Calculated properties

compound  symmetry  system  theory  remark  result
tetragonal Bi2 O2 Se1  I4/mmm  (101) face, thickness t = 3.7 Å  DFT-PBEsol  -  mean nearest-neighbour (NN) spacing 2.283 Å; film thickness measured between the outermost atomic centers 1.977 Å; shortest interatomic contact 2.121 Å
InGaPSb  R3m  neutral Ga vacancy, 28-atom cell, from the pure elements  DFT (LDA)  doubtful: it includes the strain energy of another functional's geometry  defect formation enthalpy ΔH_f 0.94 eV
orthorhombic As1 P1 Ta2  Imm2  -  DFT-PBE  -  compression modulus 190 GPa
Ga3Al5Sb3As5  Cm  -  DFT-r2SCAN  -  orientationally averaged effective hole mass (harmonic average) 0.178 mₑ; alloy formation enthalpy from the Cm parent compounds Ga3Al5Sb8 and Ga3Al5As8 39.06 meV/atom
trigonal Ge2 Se1 Sn1 Te2  P3m1  (11-20) face, thickness t = 8.4 Å  HSE06@PBE  -  electron affinity χ 3.88 eV
tetragonal Li2 Na1 Te3 Tl1  P4/mmm  -  DFT-r2SCAN  doubtful  N(E) within ~0.4 eV of E_F 0.371 states/eV per atom
cubic Se5 Te3  Pm-3m  -  DFT-PBEsol  -  N(E) within ~0.4 eV of E_F 0.545 states/eV per atom; highest Γ-point phonon frequency of the simulation cell 185.6 cm-1
Be4Se3S  P-43m  As substituting for S, 1 in 4  DFT-PBE  -  a-axis lattice constant 5.123 Å; average distance from the impurity site to the 4 nearest atoms 2.229 Å; relative change in volume per atom 1.050 %
monoclinic Ge1 O4 Zr1  P21/c  -  DFT-PBEsol  -  formation energy from the elements -2.50 eV atom⁻¹
trigonal Al1 N3 Sc1 Y1  P3m1  neutral N vacancy (VN) (next to 3 Sc and 3 Y), 24-atom cell, μ_i = μ_i(pure element)  PET-OMat-S+D3(BJ) (machine-learned potential)  -  defect formation enthalpy ΔH_f 4.30 eV
tetragonal I2 Zn1  P42/nmc  -  r2SCAN+D3(BJ)  -  average volume per atom 36.1 Å3/atom
ZrTiSn2S8  -  sheet  MACE-MPA-0 (machine-learned potential)  -  formation energy from the elements -0.83 eV atom⁻¹
trigonal Re1 S1 Se1  P-3m1  -  PBE+D3(BJ)  -  formation energy from the elements -0.27 eV atom⁻¹
CaGe2  P63mc  In substituting for Ge (site 2 of 2), 1 in 16  DFT-PBEsol  -  a-axis lattice constant 4.036 Å; c 9.997 Å; average distance from the impurity site to the 3 nearest atoms 2.635 Å; relative change in volume per atom 1.613 %
WMoS3Te  P3m1  neutral S-on-Mo antisite, 24-atom cell  PBE+D3(BJ)  doubtful: the moment doesn't fit the electron count, so bands are partly filled on this k-mesh  total spin magnetic moment of the cell 0.687 μB; maximum site-projected spin moment 0.116 μB
trigonal Eu1 Ge1 N2  P3m1  -  DFT-PBEsol  -  average volume per atom 15.4 Å3/atom
rhombohedral Bi2 Mn1 Se2 Te2  R-3m  atomically thin sheet, 2-layer  DFT-PBE  -  electron affinity χ 4.55 eV
monoclinic Al3 Ga1 In2 N6  Cm  -  PET-OMat-S+D3(BJ) (machine-learned potential)  -  formation energy from the elements -0.83 eV atom⁻¹
monoclinic Ag2 O2 Pb1  C2/c  Zn incorporated on the Ag sublattice (ZnAg) (6-fold site), 25% Zn-doped  DFT-PBE  -  a-axis lattice constant 8.728 Å; lattice constant b 9.196 Å; c 6.255 Å; average distance from the impurity site to the 2 nearest atoms 1.885 Å; relative change in volume per atom -1.345 %
monoclinic S1 Sb4 Se1 Te4  Pm  -  optB88-vdW  -  formation energy from the elements -0.15 eV atom⁻¹
rhombohedral Cd1 Hg1 Te2  R3m  -  PET-MAD-S 1.6 (machine-learned potential)  -  formation energy from the elements -0.40 eV atom⁻¹
orthorhombic As2 Ti1  Pnnm  (010) face, thickness t = 3.3 Å  DFT-PBEsol  -  γ_surf 1.03 J/m2
Cd1 Pb1 Te2  -  atomically thin sheet  DFT-PBE  doubtful  WF 3.02 eV
triclinic Mo1 S8 Ta2 W1  P1  Cl incorporated on the S sublattice (ClS) (site 2 of 8), 1 out of 16  DFT-PBE  doubtful: it includes the strain energy of another functional's geometry  substitutional energy -0.36 eV